OH-covered m-HfO₂(-111) (terminal hydroxyls: 2.3 nm⁻², bridging hydroxyls: 2.3 nm⁻²), MoO2Cl2 adsorbed, A = 1.31 nm² per cell
functional: r2SCAN+rVV10
minimum interatomic distance between O of the adsorbed molecule and Hf of the substrate surface: 2.17 Å
minimum interatomic distance between Mo of the adsorbed molecule and O of the substrate surface: 2.06 Å
minimum interatomic distance between Cl of the adsorbed molecule and Hf of the substrate surface: 2.63 Å
maximum adsorption-induced Mo–Cl bond stretching in the molecule: 12 %
Q_Bader(adsorbate): -0.19 e